Ag$_{3}$Al$_{4}$ (I4/mmm), neutral silver interstitial, 35-atom simulation cell, Ag-rich chemical potentials by LDA (remark: doubtful: it includes the strain energy of another functional's geometry) → formation energy E$_{f}$ 1.67 eV